[MACE-MPA-0 (machine-learned potential)] alpha-MoSi2 (I4/mmm), +1.5% biaxial strain in the (110) plane: energy relative to the unstrained cell = 10.44 meV/atom, mean in-plane stress, positive in tension = 7.973 GPa
[PET-OMAD-S+D3(BJ) (machine-learned potential)] Na6AsPS4Se4 (P1), +1% biaxial strain in the (001) plane, other dimensions held: energy relative to the unstrained cell = 0.889 meV/atom, mean in-plane stress, positive in tension = 0.656 GPa
[EAM (force field)] NiPdPtFe (Pmmm), +3% biaxial strain in the (001) plane, other dimensions held: energy relative to the unstrained cell = 26.95 meV/atom, mean in-plane stress, positive in tension = 10.36 GPa
[PBE] ZrS2, ultrathin sheet, +0.75% uniaxial strain along a shortest lattice vector: energy relative to the unstrained cell = 0.452 meV/atom, uniaxial stress, positive in tension = 0.532 N/m
[SevenNet-l3i5 (machine-learned potential)] PbSbS2Br (C2/m), +2% uniaxial strain along [100]: energy relative to the unstrained cell = 1.038 meV/atom, uniaxial stress, positive in tension = 0.545 GPa
[GFN1-xTB (tight binding)] WTi3C4 (R-3m), +0.8% biaxial strain in the (10-10) plane: energy relative to the unstrained cell = 2.039 meV/atom, mean in-plane stress, positive in tension = 3.963 GPa
[GFN1-xTB (tight binding)] IrRu3O8 (Cmmm), +1% biaxial strain in the (010) plane: energy relative to the unstrained cell = 1.866 meV/atom, mean in-plane stress, positive in tension = 2.954 GPa
[PET-OMAD-S (machine-learned potential)] ZrPtSSe3, ultrathin sheet, +1.5% biaxial strain in its plane: energy relative to the unstrained cell = 3.782 meV/atom, mean in-plane stress, positive in tension = 1.069 N/m
[PET-OMAD-S (machine-learned potential)] CuCa2O2Br2, ultrathin sheet, +2.4% biaxial strain in its plane: energy relative to the unstrained cell = 12.32 meV/atom, mean in-plane stress, positive in tension = 3.682 N/m
[GFN1-xTB (tight binding)] AlGa2P3 (P3m1), -1.2% biaxial strain in the (0001) plane: energy relative to the unstrained cell = 3.073 meV/atom, mean in-plane stress, positive in tension = -1.896 GPa
[LDA] TiAsCl (P3m1), +1% biaxial strain in the (0001) plane: energy relative to the unstrained cell = 1.676 meV/atom, mean in-plane stress, positive in tension = 1.350 GPa
[MACE-MPA-0 (machine-learned potential)] 3C-SiC (F-43m), -1% uniaxial strain along [001]: energy relative to the unstrained cell = 0.805 meV/atom, uniaxial stress, positive in tension = -2.425 GPa
[PBEsol] CuPt-type GaAs0.5Sb0.5, -1.5% uniaxial strain along [0001]: energy relative to the unstrained cell = 2.057 meV/atom, uniaxial stress, positive in tension = -1.629 GPa
[SevenNet-l3i5 (machine-learned potential)] tetragonal TiCaO3 perovskite, +1.2% biaxial strain in the (001) plane: energy relative to the unstrained cell = 2.934 meV/atom, mean in-plane stress, positive in tension = 3.371 GPa
[SevenNet-l3i5 (machine-learned potential)] GaCuSiO4 (Cc), +1% biaxial strain in the (001) plane, other dimensions held (remark: doubtful: it relaxed to a cell whose proportions differ from the given one's by over 8%): energy relative to the unstrained cell = 1.712 meV/atom, mean in-plane stress, positive in tension = 2.304 GPa
[PBEsol] Ni2PdPtGe4 (Pm), -3.6% uniaxial strain along [010] (remark: doubtful): energy relative to the unstrained cell = 5.536 meV/atom
[PET-OMat-S (machine-learned potential)] Co3Rh3Ru2 (P3m1), +3% biaxial strain in the (0001) plane, other dimensions held: energy relative to the unstrained cell = 34.07 meV/atom, mean in-plane stress, positive in tension = 13.16 GPa
[SevenNet-0 (machine-learned potential)] LiAsO3 (R-3c), +1% biaxial strain in the (0001) plane: energy relative to the unstrained cell = 1.086 meV/atom, mean in-plane stress, positive in tension = 1.420 GPa
[PBE] AlBaSiH (P3m1), -2.4% biaxial strain in the (0001) plane (remark: doubtful: it includes the strain energy of another functional's geometry): energy relative to the unstrained cell = 17.31 meV/atom
[EAM (force field)] Cu3Pt (C2/m), +4.5% shear strain between [100] and [010]: energy relative to the unstrained cell = 2.831 meV/atom, shear stress = 1.706 GPa
[PBEsol] W3MoO12 (Pmm2), +1.5% uniaxial strain along [001]: energy relative to the unstrained cell = 1.327 meV/atom, uniaxial stress, positive in tension = 2.186 GPa
[rev-vdW-DF2] PBr3 (P63), -1% biaxial strain in the (0001) plane: energy relative to the unstrained cell = 0.475 meV/atom, mean in-plane stress, positive in tension = -0.144 GPa
[PET-MAD-S 1.6 (machine-learned potential)] ordered Sc0.25Ga0.25Al0.5N (Cm), -1.5% uniaxial strain along [010]: energy relative to the unstrained cell = 2.212 meV/atom, uniaxial stress, positive in tension = -4.093 GPa
[GFN1-xTB (tight binding)] ordered Sn0.125Si0.875 (P-43m), +1% biaxial strain in the (001) plane, other dimensions held: energy relative to the unstrained cell = 2.615 meV/atom, mean in-plane stress, positive in tension = 1.772 GPa
[MEAM (force field)] CuCo (P-6m2), +1% uniaxial strain along [11-20]: energy relative to the unstrained cell = 0.664 meV/atom, uniaxial stress, positive in tension = 1.817 GPa
[r2SCAN] Sn4Si4C5Ge3 (Pm), -2.25% biaxial strain in the (100) plane (remark: doubtful): energy relative to the unstrained cell = 13.32 meV/atom
[MACE-MPA-0 (machine-learned potential)] β-Y2Si2O7 (C2/m), +1% uniaxial strain along [010]: energy relative to the unstrained cell = 0.420 meV/atom, uniaxial stress, positive in tension = 1.018 GPa
[PET-OMat-S (machine-learned potential)] cubic BaTiO3 (Pm-3m), +3.6% shear strain between [001] and [110]: energy relative to the unstrained cell = 6.351 meV/atom, shear stress = 4.301 GPa
[PBEsol] antifluorite Li2Se (Fm-3m), +0.5% biaxial strain in the (110) plane: energy relative to the unstrained cell = 0.203 meV/atom, mean in-plane stress, positive in tension = 0.398 GPa
[PET-OMAD-S (machine-learned potential)] ScCu2InO4 (C2/m), -2% biaxial strain in the (001) plane: energy relative to the unstrained cell = 7.877 meV/atom, mean in-plane stress, positive in tension = -4.620 GPa
[PBEsol] LiGaAsCl (I212121), +1% biaxial strain in the (010) plane: energy relative to the unstrained cell = 0.529 meV/atom, mean in-plane stress, positive in tension = 0.424 GPa
[SevenNet-l3i5+D3(BJ) (machine-learned potential)] cubic perovskite MgKF3 (Pm-3m), -1% biaxial strain in the (110) plane: energy relative to the unstrained cell = 1.217 meV/atom, mean in-plane stress, positive in tension = -1.535 GPa